Computed values

r2SCAN molecular dynamics gives the recoil ejection of SiCl from the surface of Cl-substituted H:Si(100)-(2×1) (3.4 Cl/nm² replacing H, originally one H per dimer atom) (kick along the outward normal to the group SiCl as a whole, which has 3 Si-Si bonds to the surface and whose Si lies 1.96 Å below the highest atom, 1.18 nm² cell at 0 K, one trajectory after a recoil of 10.13 eV) a magnetisation integrated within the SiCl group's atomic spheres at t = 111.6 fs of 0.18 μB and a magnetisation integrated within the SiCl group's atomic spheres at t = 140.2 fs of 0.27 μB.